LDA predicts that Hf₀.₅Zr₀.₅O₂ in the tetragonal P42/nmc structure with Sc replacing 3.12% of the cations and H replacing 1.56% of the anions (stress-free, one quasi-random Zr16Hf15ScO63H cell) (remark: the same calculation in r2SCAN+rVV10 missed its lab check; functionals disagree widely) has a mean strain-clamped static permittivity, electronic plus ionic of 44.8, a smallest principal component of the clamped static dielectric tensor of 19.6, an intermediate principal clamped static permittivity ε^S of 56.8 and a largest principal low-frequency dielectric constant, clamped (fixed strain) of 58.1.
HSE predicts that Hf₀.₅Zr₀.₅O₂ in the monoclinic P21/c phase, anion-doped with Se on 6.25% of anion sites (stress-free, one quasi-random Hf16Zr16O60Se4 cell) has a mean strain-clamped static permittivity, electronic plus ionic of 21.7, a smallest principal component of the clamped static dielectric tensor of 17.9, an intermediate principal clamped static permittivity ε^S of 23.4 and a largest principal low-frequency dielectric constant, clamped (fixed strain) of 23.8.
r2SCAN+rVV10 with PBEsol's Born charges and ε∞ gives rock-salt MgO with 2 Al for Mg and 2 N for O in 16 formula units (lowest arrangement found, stress-free, space group Fmmm, pseudocubic axes a ≤ b ≤ c, single domain at 0 K and fixed strain) (remark: this method missed its lab check; r2SCAN+rVV10 misses the rise in permittivity seen in real (Be,Mg)O films) an orientationally averaged static dielectric constant of 12.0, an ε_s along a of 11.9, a total (electronic + ionic) dielectric constant along b of 11.9 and a static relative permittivity along the c axis of 12.2.
r2SCAN+rVV10 with PBEsol's Born charges and ε∞ predicts that rock-salt MgO with 2 Li for Mg and 2 F for O in 16 formula units (lowest arrangement found, stress-free, space group Fmmm, pseudocubic axes a ≤ b ≤ c, single domain at 0 K and fixed strain) (remark: this method missed its lab check; r2SCAN+rVV10 misses the rise in permittivity seen in real (Be,Mg)O films) has an orientationally averaged static dielectric constant of 9.32, an ε_s along a of 9.51, a total (electronic + ionic) dielectric constant along b of 9.23 and a static relative permittivity along the c axis of 9.23.
r2SCAN+rVV10 gives lanthanum-doped tetragonal HfO₂ (space group P42/nmc) with La on 6.25% of its cation sites and compensating vacancies on 1.56% of its O sites (clamped to the polar phase's (111) plane at +3% biaxial strain, in its own lowest orientation, one quasi-random Hf30La2O63 cell) (remark: this method missed its lab check; the tetragonal cell is distorted, and is tetragonal only on average; linear only in small fields) a mean strain-clamped static permittivity, electronic plus ionic of 33.3, a zero-frequency out-of-plane permittivity, strain-clamped, with the fourfold axis roughly 55° from the film normal of 22.3, a smallest principal component of the clamped static dielectric tensor of 19.8, an intermediate principal clamped static permittivity ε^S of 24.3 and a largest principal low-frequency dielectric constant, clamped (fixed strain) of 55.7.
r2SCAN+rVV10 gives monoclinic ZrO₂, space group P21/c, with Ge on 3.12% and Ce on 3.12% of cation sites (stress-free, one quasi-random Zr30GeCeO64 cell) a mean strain-clamped static permittivity, electronic plus ionic of 20.1, a smallest principal component of the clamped static dielectric tensor of 16.9, an intermediate principal clamped static permittivity ε^S of 20.6 and a largest principal low-frequency dielectric constant, clamped (fixed strain) of 22.9.
r2SCAN+rVV10 with PBEsol's Born charges and ε∞ predicts that perovskite BaZrO₃:La,Na (1 La_Ba + 1 Na_Ba per 8 f.u.) (lowest arrangement found, stress-free, space group P-4m2, pseudocubic axes a ≤ b ≤ c, single domain at 0 K and fixed strain) (remark: this method missed its lab check) has an orientationally averaged static dielectric constant of 50.9, an ε_s along a of 45.9, a total (electronic + ionic) dielectric constant along b of 45.9 and a static relative permittivity along the c axis of 61.0.
r2SCAN+rVV10 gives Sr- and W-codoped o-ZrO₂ (Pca2₁), Sr at 6.25% and W at 6.25% of the cation sublattice (stress-free, one quasi-random Zr28Sr2W2O64 cell) a mean strain-clamped static permittivity, electronic plus ionic of 28.3, a κ along the long axis a (static, fixed strain) of 22.9, a strain-clamped static dielectric constant ε_bb of 30.4 and a low-frequency dielectric constant along [001], the polar axis, at constant strain of 31.5.
r2SCAN+rVV10 with PBEsol's Born charges and ε∞ predicts that rutile TiO₂ codoped with 1 Zn_Ti and 2 F_O per 16 f.u. (lowest arrangement found, stress-free, space group C2/m, the ideal rutile cell's axes a ≤ b, single domain at 0 K and fixed strain) (remark: this method missed its lab check; a very soft mode makes the permittivity uncertain along one axis; functionals disagree on whether it's polar; undoped rutile TiO2 comes out much too soft) has an orientationally averaged static dielectric constant of 520, an ε_s along a of 323, a total (electronic + ionic) dielectric constant along b of 323 and a static relative permittivity along the c axis of 920.
GGA-PBEsol predicts that perovskite-type BaTiO₃ with 2 Ba replaced by K and 1 O removed, per 8 formula units (lowest arrangement found, stress-free, space group Cm, pseudocubic axes a ≤ b ≤ c, single domain at 0 K and fixed strain) (remark: the same calculation in r2SCAN+rVV10 missed its lab check; the cell is polar, so this may be a frozen ferroelectric's response) has an orientationally averaged static dielectric constant of 46.1, an ε_s along a of 55.5, a total (electronic + ionic) dielectric constant along b of 55.5 and a static relative permittivity along the c axis of 27.3.
HSE gives Ca-doped m-Hf₀.₇₅Zr₀.₂₅O₂ (P21/c), 3.12 cat% Ca, with 1.56% compensating O vacancies (stress-free, one quasi-random Hf23Zr8CaO63 cell) a mean strain-clamped static permittivity, electronic plus ionic of 17.4, a smallest principal component of the clamped static dielectric tensor of 14.9, an intermediate principal clamped static permittivity ε^S of 18.1 and a largest principal low-frequency dielectric constant, clamped (fixed strain) of 19.3.
LDA predicts that tetragonal (P42/nmc) ZrO₂ co-doped with 12.5 at.% Sc and 6.25 at.% Mo (cation basis) (stress-free, one quasi-random Zr26Sc4Mo2O64 cell) (remark: the same calculation in r2SCAN+rVV10 missed its lab check) has a mean strain-clamped static permittivity, electronic plus ionic of 33.7, a smallest principal component of the clamped static dielectric tensor of 26.6, an intermediate principal clamped static permittivity ε^S of 33.6 and a largest principal low-frequency dielectric constant, clamped (fixed strain) of 40.9.
LDA gives a superlattice built from repeated rutile TiO₂/SnO₂ (100) bilayers (7 and 1 cation planes in turn, stress-free, space group P2/m, the ideal rutile cell's axes, single domain at 0 K and fixed strain) (remark: the same calculation in r2SCAN+rVV10 missed its lab check; the rutile cell can't hold a distortion that may lower it; functionals disagree on whether it's polar; undoped rutile TiO2 comes out much too soft) an orientationally averaged static dielectric constant of 255, a zero-frequency relative permittivity along the layer normal of 67.9, an ε_s along a of 67.9, a total (electronic + ionic) dielectric constant along b of 130 and a static relative permittivity along the c axis of 570.
r2SCAN+rVV10 gives yttrium and germanium co-doped monoclinic HfO₂ (P21/c) on 12.5% and 6.25% of cation sites respectively, with 3.12% of O sites vacant for charge compensation (stress-free, one quasi-random Hf26Y4Ge2O62 cell) a mean strain-clamped static permittivity, electronic plus ionic of 16.8, a smallest principal component of the clamped static dielectric tensor of 14.4, an intermediate principal clamped static permittivity ε^S of 17.4 and a largest principal low-frequency dielectric constant, clamped (fixed strain) of 18.6.
r²SCAN gives monoclinic (P21/c) HfO2 with Al on 3.12% of the cation sites and H on 1.56% of the anion sites (stress-free, one quasi-random Hf31AlO63H cell) a mean strain-clamped static permittivity, electronic plus ionic of 17.3, a smallest principal component of the clamped static dielectric tensor of 14.3, an intermediate principal clamped static permittivity ε^S of 18.0 and a largest principal low-frequency dielectric constant, clamped (fixed strain) of 19.5.
r2SCAN+rVV10 with PBEsol's Born charges and ε∞ gives RP-phase Ba₄Hf₃O₁₀ ((001) film at 0% biaxial strain, space group I4/mmm, the ideal Ruddlesden-Popper cell's axes a ≤ b, single domain at 0 K and fixed strain) (remark: not checked against measurements) an orientationally averaged static dielectric constant of 29.4, a static relative permittivity along the film normal of 23.2, an ε_s along a of 32.5, a total (electronic + ionic) dielectric constant along b of 32.5 and a static relative permittivity along the c axis of 23.2.